compound & case & theory & remark & change in adsorption energy from the clean surface (positive if weaker) [eV] \\
\hline
Ir(Me-amd)(CO)2 adsorbed on Ir(111) precovered with 7.4 Si per nm² & 1.61 nm² cell, Me-amd: N,N'-dimethylacetamidinate & rev-vdW-DF2 & this method missed its lab check on clean surfaces; the surface itself rearranges; it binds differently on the clean surface & 0.37 \\
Rh(CO)2 adsorbed on Rh(111) precovered with 9.9 O per nm² & 1.01 nm² cell & r²SCAN+rVV10//rev-vdW-DF2 & the same calculation in rev-vdW-DF2 missed its lab check on clean surfaces; a ligand is bound by another atom than usual; the search may have missed a lower arrangement of the layer; the slab's lower magnetic state isn't used & 1.15 \\
CH3CHOH adsorbed on Ru(0001) precovered with 1.9 (MeCp) per nm² & 1.59 nm² cell & rev-vdW-DF2 & this method missed its lab check on clean surfaces; the clean surface's cell may differ in width & 0.16 \\
SiH$_2$I$_2$ adsorbed on the Si-terminated (110) face of Mo$_3$Si after preadsorption of 3.7 PF$_3$ species per nm² & surface cell area 1.35 nm² & r²SCAN+rVV10//rev-vdW-DF2 & the same calculation in rev-vdW-DF2 missed its lab check on clean surfaces; the layer rearranges into a higher form than its reference, and a lower one may exist; an adsorbed state may be short-lived; it may split as it lands & 0.99 \\
MoCp2Cl2 adsorbed on Mo(110) precovered with 11.4 Si per nm² & surface cell area 1.75 nm² & r²SCAN+rVV10//rev-vdW-DF2 & the same calculation in rev-vdW-DF2 missed its lab check on clean surfaces; the surface itself rearranges; an adsorbed state may be short-lived; it may split as it lands; the clean surface was searched harder than the layer; it binds differently on the clean surface & 2.13 \\
MoCl5 adsorbed on Si-terminated tetragonal MoSi2(112) precovered with 4.8 Cl per nm² & 1.24 nm² cell & r²SCAN+rVV10//rev-vdW-DF2 & the same calculation in rev-vdW-DF2 missed its lab check on clean surfaces; the surface itself rearranges; the layer rearranges into a higher form than its reference, and a lower one may exist; it may split as it lands; an adsorbed state may be short-lived & 2.15 \\
Cu(P(CH3)3)(acac) adsorbed on Al-terminated θ-CuAl2(001) precovered with 10.9 Al per nm² & 1.83 nm² cell, acac: acetylacetonate & optB88-vdW//rev-vdW-DF2 & the same calculation in rev-vdW-DF2 missed its lab check on clean surfaces; the surface itself rearranges; an adsorbed state may be short-lived; it may split as it lands; a bond is so stretched that an adsorbate may be little more than its pieces; the clean surface was searched harder than the layer; it binds differently on the clean surface & 0.77 \\
Al(CH$_3$)$_2$Cl adsorbed on the Cl-precovered (8.6 nm⁻²), Al/Sc-terminated Al$_3$Sc(111) surface & surface cell area 1.16 nm² & RPBE//rev-vdW-DF2 & the same calculation in rev-vdW-DF2 missed its lab check on clean surfaces; an adsorbed state may be short-lived; it binds differently on the clean surface & 0.78 \\